YZr2B6 in P6/mmm by r²SCAN => bulk elastic modulus 215 GPa